DFT results

When Sn substituting for Ti (site 2 of 3) in HfTi3O8 (P2) (1 in 6) is calculated with SevenNet-0+D3(BJ) (machine-learned potential), the substitutional energy is 4.03 eV. When Pt substituting for In in InAlO2 (P63/mmc) (1 in 8) is calculated with DFT (r2SCAN) (remark: doubtful: it includes the strain energy of another functional's geometry), the substitutional energy is 0.11 eV. We ran DFT-PBEsol on a $\mathrm{P_{O}}$ center (site 2 of 4) in ordered Cd$_{0.25}$Zn$_{0.75}$O (P3m1) (site fraction 1/16) and found that its substitutional energy is 4.45 eV. When a $\mathrm{Zr_{Ta}}$ center in ordered LiTa$_{0.5}$Nb$_{0.5}$O$_{3}$ (R3) (site fraction 1/4) is calculated with WC (remark: doubtful: it includes the strain energy of another functional's geometry), the substitutional energy is 1.61 eV.